DFT results

MACE-MPA-0 (machine-learned potential) gives U2CoC2 (I4/mmm) a volume of 13.7 Å³ per atom.